Computed values

1. gaseous PdCpH, name: (cyclopentadienyl)hydridopalladium: ωB97X-D3(BJ) zero-point vibrational energy 2.471 eV